DFT results

| compound | functional | remark | average κ$_{lat}$ (r2SCAN+U, 300 K, grain size 50 nm) [W/(m·K)] |
|---|---|---|---|
| gaudefroyite (Ca$_4$Mn$_3$O$_{15}$B$_3$C) | Boltzmann equation in r2SCAN+U | without scattering by spins | 1.9 |